formula & space group & method & result \\
\hline
CsGaBr4 & Pnma & DFT (r2SCAN) & density 3.71 g/cm^3; ΔE vs. competing phases -124 meV per atom; E_coh per atom 2.90 eV/atom \\
LuTaO4 & P2/c & hybrid DFT (HSE06) & E_form -3.35 eV/atom \\
Ca2TiSnSi2O10 & P-1 & hybrid DFT (HSE06) & net spin moment 0.00 μ_B/atom \\
B1 C4 Cu1 N4 & P-43m, No. 215 & hybrid DFT (HSE06) & atomic volume 16.1 Å^3/atom \\